DFT results

LDA on r2SCAN+rVV10 geometries gives tetragonal (P4mm) PbTiO3(001) sandwiched between short-circuited Pt(001) electrodes (17 cation planes thick, ending in PbO, fcc Pt strained to fit the film, abrupt single-domain model, with Ca in place of all the outermost cations at its top interface) (remark: not checked against measurements; carriers spilled into the film in r2SCAN+rVV10, so barriers and fields reflect a pinned band edge, not the interface; such voltages were far off in lab checks, mostly with the wrong sign) a built-in potential at zero displacement field (top minus bottom electron barrier) of -0.54 V.
rev-vdW-DF2 predicts that an adlayer of C6H6 on Si/Ti-terminated C54-TiSi2(131) (axes a < b < c) (1.11 nm² cell) (remark: a forced packing, past saturation) has a work function Φ at 3.6 nm⁻² of 3.26 eV and a mean Bader charge per adsorbate at 3.6 per nm² of -0.35 e.